the (21-34) twin boundary in hcp Zr by r2SCAN meta-GGA (remark: r2SCAN puts another bulk phase lower; may depend on the cell's size; the boundary is a wide layer) => radius of the largest interstitial hole, to the nearest nucleus 2.26 Å
W (space group Im-3m, no. 229), unsupported nanowire of diameter 1.27 nm with its axis along [100], made, 25 atoms/cell, 300 K, I ∥ wire axis by PBEsol + non-self-consistent spin-orbit coupling on rescaled r2SCAN geometries (remark: not checked against measurements) => ballistic conductance 17.2 G₀, ballistic conductance per unit cross-sectional area 1.07 ×10¹⁵ S/m², ballistic conductance per area normalized to the bulk value 1.20, electrical conductivity normalized to the bulk value for the same constant relaxation time 0.792